First-principles data

crystal & system & method & remark & ΔE_elec of the reactant complex vs. separated reactants [kJ/mol] & electronic energy ΔE of the product complex referenced to the free reactants [kJ/mol] \\
\hline
acid hydrolysis of the Ge–Si bond in the SiGe cluster model GeH(SiH3)(OH)-SiH3 by aqueous H3O⁺ & 3 additional explicit water molecules, 1 M etchant, direct pathway without adduct formation & ωB97M-V/SMD//B3LYP-D4 & this method missed its lab check; probably too high, as the hydronium must stay beside the bond & -43.3 & -47.5 \\